DFT results

At the DFT (r2SCAN) level, IrO4Pd (I41md, No. 109) shows a log moment slope with log volume of 3.02 and a hydrostatic bulk modulus of 236 GPa.

According to DFT (r2SCAN), NaO6TaY2 (R3, No. 146) has a cohesive energy with spin-orbit coupling of 6.73 eV/atom.